{"compound": "PtTl₃I", "space_group": "Pm3̄m", "method": "r2SCAN+rVV10", "volume [Å³ per atom]": 30.6}
{"compound": "ScSbTe₃", "space_group": "R3m", "method": "r2SCAN+D4", "volume [Å³ per atom]": 31.4}